Calculated properties

monoclinic Na3HgBi(21-1) surface [P2_1/m] by r2SCAN+rVV10 => surface energy 0.43 J m-2
V5Ge3C [P63/mcm], (11-20) surface by r²SCAN => surface energy 1.90 J m-2
tetragonal Mn7Ni9(110) surface [I4/mmm] by r²SCAN => surface energy 2.45 J m-2
Ag2S [Cmcm], (010) surface by r2SCAN+rVV10 => surface energy 0.50 J m-2
triclinic AuSe4S2Br2(10-1) surface [P-1] by r2SCAN+rVV10 => surface energy 0.20 J m-2
dolomite-type CaSn(BO3)2(10-14) surface by r²SCAN => surface energy 0.95 J m-2
PrCoGe3 [I4mm], (110) surface, no spin by r²SCAN => surface energy 1.19 J m-2
tetragonal MnCo2Ga3(111) surface [P4/mmm] by r²SCAN => surface energy 1.60 J m-2